BEEF-vdW gives Cu replacing Ni (Cu_Ni) (site 2 of 2) in FeCoNiB₃ in #8 (site fraction 1/6) (remark: doubtful: it includes the strain energy of another functional's geometry) a substitution energy of 1.23 eV.